Formula  Symmetry  System  Theory  Remark  Principal ¹¹B hyperfine value (smallest in size) [MHz]  Principal ¹¹B hyperfine value (middle in size) [MHz]  Principal ¹¹B hyperfine value (largest in size) [MHz]  Core-polarization part of the isotropic ¹¹B hyperfine coupling [MHz]
BN  F-43m, #216  Hᵢ-C_{B}, charge +1, spin 1/2, about C3v symmetry, nucleus: B with 4 N at 1.53 to 1.57 Å, 3.0 Å from the atom with the most spin, mean of 3 alike  HSE06  in a test radical the isotropic part was over 25% off the all-electron value  -4.07  -6.88  -8.09  0.54